Calculated properties

Cs2AgICl6 (I4/mmm, tetragonal) | r2SCAN+rVV10 | ρ: 3.69 g/cc | ΔE vs. competing phases: 46 meV atom⁻¹ | atomization energy per atom: 2.67 eV atom⁻¹
LiMo2NS3 (Pm, monoclinic) | r2SCAN+rVV10 | ρ: 4.94 g/cc | ΔE vs. competing phases: 49 meV atom⁻¹ | atomization energy per atom: 4.91 eV atom⁻¹
LaCuAu2Si (I4mm, tetragonal) | r²SCAN | ρ: 10.59 g/cc | atomization energy per atom: 4.44 eV atom⁻¹ | total DOS at the Fermi energy: 0.527 per eV per atom
RbKMnF6 (F-43m) | r2SCAN+U | ρ: 2.93 g/cc | ΔE vs. competing phases: 48 meV atom⁻¹
Cs2CuBr4 (Pnma) | r²SCAN | ρ: 4.05 g/cc | ΔE vs. competing phases: -10 meV atom⁻¹ | atomization energy per atom: 2.89 eV atom⁻¹
perovskite rubidium copper trifluoride (I4/mcm, tetragonal) | r²SCAN | ρ: 4.81 g/cc | ΔE vs. competing phases: -47 meV atom⁻¹ | atomization energy per atom: 3.84 eV atom⁻¹
BaLaCu2O4 (I-42m) | GGA-PBE | ρ: 6.49 g/cc | ΔE vs. competing phases: 120 meV atom⁻¹ | atomization energy per atom: 5.07 eV atom⁻¹ | total DOS at the Fermi energy: 0.33 per eV per atom
Sc2H (P-3m1, trigonal) | GGA-PBE | ρ: 3.09 g/cc | ΔE vs. competing phases: 68 meV atom⁻¹ | atomization energy per atom: 3.77 eV atom⁻¹ | total DOS at the Fermi energy: 0.97 per eV per atom
CsTlAl2O4 (Pmc21, orthorhombic) | r²SCAN | ρ: 5.74 g/cc | ΔE vs. competing phases: 1 meV atom⁻¹ | atomization energy per atom: 5.21 eV atom⁻¹
Cu2(AsO4)Cl (P21/m, monoclinic) | r²SCAN | ρ: 4.45 g/cc | ΔE vs. competing phases: 36 meV atom⁻¹ | atomization energy per atom: 3.90 eV atom⁻¹
CaLaNiSi2 (C2/m) | r²SCAN | ρ: 4.67 g/cc | atomization energy per atom: 4.65 eV atom⁻¹ | total DOS at the Fermi energy: 0.52 per eV per atom
manganese tetrafluoride (I41md, tetragonal) | r2SCAN+U | ρ: 3.81 g/cc
Pr3ScBi5 (P63/mcm, hexagonal) | r²SCAN | ρ: 9.23 g/cc | ΔE vs. competing phases: 42 meV atom⁻¹ | total DOS at the Fermi energy: 0.29 per eV per atom
SrCaMg2Si2 (P4mm) | r²SCAN | ρ: 2.62 g/cc | ΔE vs. competing phases: 21 meV atom⁻¹ | atomization energy per atom: 3.25 eV atom⁻¹
Ca2ZnN2 (I4/mmm, tetragonal) | r2SCAN+rVV10 | ρ: 3.65 g/cc | ΔE vs. competing phases: -113 meV atom⁻¹ | atomization energy per atom: 4.05 eV atom⁻¹
Ca2ThAl6 (P6/mmm, hexagonal) | r²SCAN | ρ: 3.84 g/cc | ΔE vs. competing phases: 79 meV atom⁻¹ | atomization energy per atom: 3.85 eV atom⁻¹ | total DOS at the Fermi energy: 0.43 per eV per atom